HSE06 predicts that a neutral missing Sn atom (VSn) in CrSnO2 (R-3m, #166) (relative to the pure elements, supercell of 28 atoms) (remark: doubtful: it includes the strain energy of another functional's geometry) has a defect formation energy of 0.00 eV.

r2SCAN predicts that a neutral missing In atom (VIn) (site 4 of 6) in In3N2As (Cm, #8) (relative to the pure elements, supercell of 36 atoms) has a defect formation energy of 5.05 eV.

PET-OMat-S (machine-learned potential) predicts that a neutral missing Se atom (VSe) (site 1 of 4) in a sheet of Pt3Se4Te2 (relative to the pure elements, supercell of 27 atoms) has a defect formation energy of 1.70 eV.

PET-OMat-S (machine-learned potential) predicts that a neutral Ge interstitial in Rh2Zn4GeSi (P-6m2) (32-atom cell, from the pure elements) has a defect formation energy of 1.57 eV.

PBEsol gives a neutral I-on-Li antisite in LiNi2IO6 (R3) (40-atom cell, from the pure elements) a defect formation energy of 5.22 eV.

vdW-DF-cx gives neutral antisite Se on the Si sublattice (SeSi) in KLaSiSe4 (P21, #4) (relative to the pure elements, supercell of 28 atoms) (remark: doubtful: it includes the strain energy of another functional's geometry) a defect formation energy of 2.96 eV.

rev-vdW-DF2 gives neutral antisite Sn on the Se sublattice (SnSe) in K2SnSeTe (P-1, #2) (relative to the pure elements, supercell of 30 atoms) a defect formation energy of 3.10 eV.

LDA gives a neutral missing Al atom (VAl) (site 5 of 5) in ordered AlAs0.4Sb0.6 (R3m, #160) (relative to the pure elements, supercell of 40 atoms) (remark: doubtful: it includes the strain energy of another functional's geometry) a defect formation energy of 2.85 eV.

optPBE-vdW gives a neutral H interstitial in PdCu2 (I4/mmm) (27-atom cell, Pd-rich) (remark: doubtful: it includes the strain energy of another functional's geometry) a defect formation energy of 0.49 eV.

LDA predicts that a neutral Ag vacancy (site 9 of 9) in Ag9BS6 (P1) (32-atom cell, from the pure elements) (remark: doubtful: it includes the strain energy of another functional's geometry) has a defect formation energy of 0.59 eV.

HSE06 gives a neutral missing Al atom (VAl) (site 1 of 2) in WAlN2 (P3m1, #156) (relative to the pure elements, supercell of 32 atoms) (remark: doubtful: it includes the strain energy of another functional's geometry) a defect formation energy of 5.76 eV.

HSE06 gives a neutral missing W atom (VW) (site 5 of 5) in W5MoN6 (P3m1, #156) (relative to the pure elements, supercell of 48 atoms) (remark: doubtful: it includes the strain energy of another functional's geometry) a defect formation energy of 1.24 eV.

r2SCAN-L gives a neutral missing vanadium atom (Va_{V}) (site 4 of 5) in V11Mo (Immm, #71) (Mo-rich case, periodic cell with 24 atoms) (remark: doubtful: it includes the strain energy of another functional's geometry) a defect formation energy of 2.81 eV.

HSE06 predicts that a neutral O vacancy in K2CrOF5 (C2/c) (36-atom cell, from the pure elements) (remark: doubtful: it includes the strain energy of another functional's geometry) has a defect formation energy of -0.07 eV.

MS-B86bl gives a neutral missing Sb atom (VSb) (5-fold site) in Sr2Rh4BiSb3 (C222, #21) (relative to the pure elements, supercell of 30 atoms) (remark: doubtful: it includes the strain energy of another functional's geometry) a defect formation energy of 3.49 eV.

MACE-MPA-0 (machine-learned potential) gives a neutral Fe-on-Nb antisite in NbFe2Pd (P4/mmm) (32-atom cell, from the pure elements) a defect formation energy of 0.83 eV.

PET-MAD-S 1.6 (machine-learned potential) predicts that a neutral missing Zn atom (VZn) (site 1 of 4) in AgZn7Ga4 (P-3m1, #164) (relative to the pure elements, supercell of 48 atoms) (remark: doubtful: it relaxed to a cell whose proportions differ from the given one's by over 8%) has a defect formation energy of 0.01 eV.

rVV10 predicts that a neutral Te vacancy (site 2 of 3) in Mo4Se5Te3 (Pm) (24-atom cell, from the pure elements) has a defect formation energy of 2.27 eV.

PET-OMat-S (machine-learned potential) predicts that a neutral missing Li atom (VLi) in Li2HOCl (P4mm, #99) (relative to the pure elements, supercell of 40 atoms) (remark: doubtful: it includes the strain energy of another functional's geometry) has a defect formation energy of 3.42 eV.

r2SCAN predicts that a neutral missing In atom (VIn) (site 1 of 2) in ordered In0.6Ga0.4N (Imm2, #44) (relative to the pure elements, supercell of 30 atoms) has a defect formation energy of 6.10 eV.

r2SCAN+SOC predicts that a neutral missing In atom (VIn) (site 1 of 2) in CaIn6Sn (P4/mmm, #123) (relative to the pure elements, supercell of 32 atoms) (remark: doubtful: it includes the strain energy of another functional's geometry) has a defect formation energy of 0.49 eV.

r2SCAN gives a neutral missing O atom (VO) (site 2 of 3) in FeSO4 (Pmn21, #31) (relative to the pure elements, supercell of 24 atoms) (remark: not the ground state) a defect formation energy of 2.64 eV.

HSE06 predicts that a neutral missing Rb atom (VRb) (site 2 of 3) in Rb3BiF6 (R3, #146) (relative to the pure elements, supercell of 30 atoms) has a defect formation energy of 4.85 eV.

PBEsol predicts that neutral antisite Ga on the Mg sublattice (GaMg) in Sr3Mg2Au4Ga2 (P-3m1, #164) (relative to the pure elements, supercell of 33 atoms) has a defect formation energy of 0.15 eV.

PBEsol gives a neutral C interstitial in Au6Cu (P4/mmm) (28-atom cell, Cu-rich) (remark: doubtful) a defect formation energy of 3.45 eV.

PBEsol gives a neutral missing B atom (VB) in Ga2AlBAs4 (R3m, #160) (relative to the pure elements, supercell of 72 atoms) (remark: doubtful) a defect formation energy of -0.02 eV.

HSE06 gives a neutral missing Mn atom (VMn) (next to 2 Co, 1 Fe, 3 Mn and 6 Ni) in Mn2Fe3Co2Ni3 (Pm, #6) (relative to the pure elements, supercell of 30 atoms) (remark: doubtful: it includes the strain energy of another functional's geometry) a defect formation energy of -0.66 eV.

MACE-MPA-0 (machine-learned potential) gives neutral Ag in an interstitial position (Ag_{i}) in rock-salt InAs (In-rich case, periodic cell with 32 atoms) a defect formation energy of 0.66 eV.

r2SCAN+rVV10 gives a neutral missing Rb atom (VRb) in RbK4CuSb2 (R-3m, #166) (relative to the pure elements, supercell of 32 atoms) a defect formation energy of 1.05 eV.

rVV10 gives a neutral Se-on-W antisite (site 1 of 3) in W3ReS4Se4 (Pmm2) (24-atom cell, from the pure elements) a defect formation energy of 4.52 eV.

MACE-MPA-0 (machine-learned potential) gives a neutral missing Ni atom (VNi) (next to 9 Ni and 1 P) in LaNi8P2 (C2/m, #12) (relative to the pure elements, supercell of 33 atoms) a defect formation energy of 1.39 eV.

r2SCAN gives a neutral missing O atom (VO) (next to 4 La) in La6IrO12 (R-3, #148) (relative to the pure elements, supercell of 38 atoms) a defect formation energy of 2.69 eV.